Simulation summary

BiSbSe3 (R3m), sheet, 2 layers | PBE+D3(BJ) (remark: doubtful) | E_vac − E_CBM: 4.95 eV
InGaSe2 (P-3m1, no. 164), atomically thin sheet, 1L nanosheet | r²SCAN+D3(BJ) (remark: doubtful) | E_vac − E_CBM: 4.33 eV
chalcopyrite CuGaSe2 (I-42d), (110) surface, 7.9 Å film | PBE+D3(BJ) | E_vac − E_CBM: 3.94 eV [experiment: CuGaSe2 (I-42d): electron affinity 4 eV]
ZB GaAs(110), 8.0 Å thick layer | HSE03 | E_vac − E_CBM: 3.82 eV [experiment: electron affinity 4.07 eV (single crystal, (110) face, photoelectric threshold minus gap)]
Sc2InAlN4 (R-3m), (11-20) surface, 4.7 Å film | PBE0 | E_vac − E_CBM: 2.62 eV
Ge(110) (Ia-3, no. 206), 7.4 Å thick hydrogen-passivated film | DFT-PBEsol | E_vac − E_CBM: 3.86 eV
Mg2CdZn2S5(11-20) (R3m, no. 160), 5.9 Å thick layer | DFT-PBE | E_vac − E_CBM: 3.41 eV
Zn2SiO4 (I-42d), (110) surface, 5.0 Å film | DFT-PBE | E_vac − E_CBM: 4.83 eV
Ta2O5(010) (Cmmm, no. 65), 12.9 Å thick layer | DFT-PBEsol | E_vac − E_CBM: 4.66 eV [experiment: Ta2O5 (phase not stated): electron affinity 3.3 eV]
KInS2 (R-3m), (11-20) surface, 7.9 Å film | DFT-PBE | E_vac − E_CBM: 2.85 eV
MgCd2S3(100) (Pmn2_1, no. 31), 4.1 Å thick layer | DFT (r2SCAN) | E_vac − E_CBM: 3.50 eV
WSSe, Cr substituting for W in a sheet, 25% Cr | LAK (remark: doubtful) | E_vac − E_CBM: 3.87 eV